formula; case; theory; remark; result
amorphous Ga-Zn oxide (Ga:Zn = 5:1); O atom (bonded to 3 Ga and 1 Zn at 1.87 to 2.49 Å), defect-free, quenched sample 8; HSE06 on r²SCAN geometries; "such values missed their lab check; a learned potential made the glass"; nuclear quadrupole coupling constant C_Q of ¹⁷O 4.08 MHz
amorphous oxide with a metal composition of In:Ga:Zn = 5:1:6; "O atom (bonded to 2 In and 1 Zn; 2.73 Å from the defect) at an O vacancy with one H 2.1 Å away (charge -1; as H on metal; the missing O was bonded to 2 In and 2 Zn; the metals nearest to the vacant site are In at 1.4 Å, Zn at 2.2 Å, Zn at 2.6 Å, Zn at 2.7 Å and In at 2.7 Å)"; HSE06 on r²SCAN geometries; "such values missed their lab check; a learned potential made the glass; the structure isn't a minimum in HSE06; it may ionize in a larger cell; metals trap two of the electrons, and in HSE06 such forms are almost never as stable as charge +1"; nuclear quadrupole coupling constant C_Q of ¹⁷O 4.40 MHz
amorphous gallium-zinc oxide (2:1 Ga:Zn); O atom (bonded to 3 Ga at 1.83 to 1.98 Å), defect-free, quenched sample 5; DFT-r2SCAN; "such values missed their lab check; a learned potential made the glass"; "nuclear quadrupole coupling constant C_Q of ¹⁷O 4.53 MHz; quadrupole asymmetry parameter η 0.82"
amorphous oxide with a metal composition of In:Ga:Zn = 4:1:1; "O atom (of a hydroxyl; neighbours Zn at 2.10 Å (which has 4 O), In at 2.25 Å (5 O), In at 2.28 Å (6 O); H at 0.973 Å; 0.97 Å from the defect) at interstitial H (charge -1; as a hydroxyl; nearest metals Zn at 2.3 Å, In at 2.6 Å, In at 2.6 Å, Zn at 2.9 Å and In at 3.0 Å)"; HSE06 on r²SCAN geometries; "such values missed their lab check; a learned potential made the glass; it may ionize in a larger cell; metals trap two of the electrons, and in HSE06 such forms are almost never as stable as charge +1"; "nuclear quadrupole coupling constant C_Q of ¹⁷O -6.21 MHz; quadrupole asymmetry parameter η 0.39"
amorphous oxide with a metal composition of In:Ga:Zn = 2:3:1; "O atom (bonded to 3 Ga; 3.69 Å from the defect) at interstitial H (charge +1; as a hydroxyl; nearest metals Ga at 2.3 Å, Ga at 2.5 Å, Ga at 2.5 Å, Ga at 2.9 Å and Zn at 3.0 Å)"; DFT-r2SCAN; "such values missed their lab check; a learned potential made the glass; includes a lasting rearrangement of the glass"; "nuclear quadrupole coupling constant C_Q of ¹⁷O 5.49 MHz; quadrupole asymmetry parameter η 0.35"
amorphous indium-zinc oxide (5:1 In:Zn); "O atom (bonded to 4 In; 3.00 Å from the defect) at an O vacancy (charge +2; the missing O was bonded to 3 In; nearest metals In at 2.1 Å, In at 2.1 Å, In at 2.7 Å, Zn at 3.0 Å and In at 3.8 Å)"; HSE06 on r²SCAN geometries; "such values missed their lab check; a learned potential made the glass"; nuclear quadrupole coupling constant C_Q of ¹⁷O 2.79 MHz
amorphous indium-zinc oxide (1:5 In:Zn); "O atom (bonded to 1 In and 3 Zn; 3.12 Å from the defect) at two interstitial H from a split H2 (charge 0; as one H on metal and a hydroxyl; the metals nearest to either H are Zn at 1.6 Å, Zn at 2.4 Å, Zn at 2.5 Å, In at 2.6 Å and In at 2.7 Å)"; DFT-r2SCAN; "such values missed their lab check; a learned potential made the glass; includes a lasting rearrangement of the glass"; "nuclear quadrupole coupling constant C_Q of ¹⁷O 0.81 MHz; quadrupole asymmetry parameter η 0.50"
amorphous In-Ga-Zn oxide (In:Ga:Zn = 10:1:1); "O atom (bonded to 3 In and 1 Zn; 2.88 Å from the defect) at an O vacancy holding one H (charge +1; as H on metal; the missing O was bonded to 3 In and 1 Zn; nearest metals In at 2.2 Å, In at 2.3 Å, Zn at 2.7 Å, In at 2.7 Å and Zn at 3.6 Å)"; HSE06 on r²SCAN geometries; "such values missed their lab check; a learned potential made the glass"; nuclear quadrupole coupling constant C_Q of ¹⁷O 3.20 MHz
amorphous oxide with a metal composition of In:Ga:Zn = 1:3:6; "O atom (bonded to 1 In, 1 Ga and 2 Zn; 3.97 Å from the defect) at interstitial H (charge -1; as H on metal; nearest metals Zn at 1.6 Å, Zn at 1.8 Å, Zn at 2.6 Å, Ga at 2.9 Å and Ga at 3.4 Å)"; LAK on r²SCAN geometries; "such values missed their lab check; a learned potential made the glass; usually not the lowest form at this charge; includes a lasting rearrangement of the glass"; nuclear quadrupole coupling constant C_Q of ¹⁷O 4.11 MHz
amorphous indium-gallium oxide (3:1 In:Ga); "O atom (bonded to 3 In and 1 Ga; 3.06 Å from the defect) at interstitial H (charge +1; as a hydroxyl; nearest metals Ga at 2.4 Å, In at 2.6 Å, In at 2.7 Å, In at 3.4 Å and In at 3.6 Å)"; HSE06 on r²SCAN geometries; "such values missed their lab check; a learned potential made the glass"; nuclear quadrupole coupling constant C_Q of ¹⁷O 2.62 MHz
amorphous indium-zinc oxide (2:1 In:Zn); O atom (bonded to 3 In and 1 Zn at 1.95 to 2.33 Å), defect-free, quenched sample 6; DFT-r2SCAN; "such values missed their lab check; a learned potential made the glass"; "nuclear quadrupole coupling constant C_Q of ¹⁷O 1.37 MHz; quadrupole asymmetry parameter η 0.10"
amorphous indium-gallium oxide (1:2 In:Ga); O atom (bonded to 3 Ga at 1.86 to 2.06 Å), defect-free, quenched sample 7; DFT-r2SCAN; "such values missed their lab check; a learned potential made the glass; the sign means little, as η is near 1"; "nuclear quadrupole coupling constant C_Q of ¹⁷O 4.47 MHz; quadrupole asymmetry parameter η 0.91"
amorphous indium-zinc oxide (1:2 In:Zn); "O atom (bonded to 1 In and 3 Zn; 3.22 Å from the defect) at an O vacancy (charge 0; the missing O was bonded to 2 In and 2 Zn; nearest metals Zn at 1.7 Å, In at 2.1 Å, In at 2.1 Å, Zn at 2.7 Å and Zn at 3.3 Å)"; DFT-r2SCAN; "such values missed their lab check; a learned potential made the glass; it may ionize in a larger cell"; "nuclear quadrupole coupling constant C_Q of ¹⁷O 2.21 MHz; quadrupole asymmetry parameter η 0.45"
amorphous oxide with a metal composition of In:Ga:Zn = 1:4:1; "O atom (bonded to 1 In, 1 Ga and 1 Zn; 2.84 Å from the defect) at an O vacancy holding one H (charge +1; as H on metal; the missing O was bonded to 3 Ga and 1 Zn; nearest metals Ga at 1.8 Å, Ga at 2.0 Å, Ga at 2.4 Å, Zn at 2.6 Å and Ga at 3.6 Å)"; DFT-r2SCAN; "such values missed their lab check; a learned potential made the glass"; "nuclear quadrupole coupling constant C_Q of ¹⁷O 5.20 MHz; quadrupole asymmetry parameter η 0.60"
amorphous indium-gallium oxide (2:1 In:Ga); "O atom (bonded to 3 In and 1 Ga; 2.58 Å from the defect) at an O vacancy holding one H (charge +1; as H on metal; the missing O was bonded to 2 In and 1 Ga; nearest metals Ga at 1.9 Å, In at 2.1 Å, In at 2.4 Å, Ga at 3.0 Å and In at 3.1 Å)"; LAK on r²SCAN geometries; "such values missed their lab check; a learned potential made the glass"; nuclear quadrupole coupling constant C_Q of ¹⁷O 1.62 MHz
amorphous In-Ga-Zn oxide (In:Ga:Zn = 1:1:4); "O atom (bonded to 1 In and 2 Zn; to 2 In and 2 Zn without the defect; 3.29 Å from the defect) at interstitial H (charge -1; as a hydroxyl; nearest metals Zn at 2.4 Å, Ga at 2.6 Å, Zn at 2.6 Å, Ga at 2.7 Å and Zn at 2.8 Å)"; HSE06 on r²SCAN geometries; "such values missed their lab check; a learned potential made the glass; the structure isn't a minimum in HSE06; it may ionize in a larger cell; metals trap two of the electrons, and in HSE06 such forms are almost never as stable as charge +1; includes a lasting rearrangement of the glass"; nuclear quadrupole coupling constant C_Q of ¹⁷O 3.23 MHz